Computed values

1. gas-phase dissociation SnMe3(GeH3) → SnMe3 + GeH3: B2GP-PLYP-D3(BJ)//ωB97X-D3(BJ) (remark: not checked against measurements) BDE at 0 K 2.87 eV